Calculated properties

We ran DD-PBE0 on HSE06 geometries on Os on Ti's site in rutile TiO2 (P42/mnm) (charge +3, spin 1/2, about D2h symmetry) and found that its total net spin on oxygen atoms is 0.29 electrons, its total net spin on osmium atoms is 0.65 electrons and its total net spin on titanium atoms is 0.06 electrons.
When the vacancy–vacancy complex ($\mathrm{Va_{Si}}$–$\mathrm{Va_{O}}$) in zircon (ZrSiO$_{4}$) (charge -3, spin 1/2, about Cs symmetry) is calculated with HSE, the total net spin on oxygen atoms is 0.28 electrons, the total net spin on silicon atoms is 0.01 electrons and the total net spin on zirconium atoms is 0.71 electrons.
When technetium replacing zinc in zinc(II) oxide (charge +1, spin 2, about Cs symmetry) is calculated with HSE, the total net spin on oxygen atoms is 0.65 electrons, the total net spin on technetium atoms is 3.25 electrons and the total net spin on zinc atoms is 0.09 electrons.